Computed values

## Rb3RhCl2F4 (C2/m)
PBEsol results
remark: doubtful: the cell and its end members may not have kept one structure
mixing enthalpy with respect to P$\bar{3}$m1 Rb$_{3}$RhCl$_{6}$ and P$\bar{3}$m1 Rb$_{3}$RhF$_{6}$: 6.051 meV atom⁻¹